Formula & Space group & Theory & Calculated band gap [eV] \\
\hline
Br$_{7}$IRa$_{2}$ & P1 & r2SCANh & 2.57 \\